bare Cu(100), O atom (bonded to H and C) of intact adsorbed acetic acid, coverage 0.99 per nm² | r2SCAN ΔSCF on r2SCAN+rVV10 geometries | core-level O 1s binding energy (from the Fermi level, calibrated to one measured line): 533.68 eV
am-InGaZnO4 with a surface OH concentration of 6.9 per nm², O atom (in C3H10NOSn; bonded to H and Sn, and to Ga of the surface) of the adsorbed product of the step O-SnMe(NMe2)2* + H2O → O-SnMe(NMe2)(OH)* + HNMe2 (earlier: SnMe(NMe2)3 binds at O-H and loses NMe2 as HNMe2), at a coverage of 0.86/nm² | PBEsol ΔSCF on r2SCAN+rVV10 geometries (remark: its lab check passed, but had no case like this; one small patch, and a learned potential made the glass; the surface is metastable, as it has a lower form; the product may have lower forms) | core-level O 1s binding energy (from the vacuum level of the adsorbate-free surface, calibrated to one measured line): 536.34 eV | core-level O 1s binding-energy shift (relative to the substrate's own line): 1.70 eV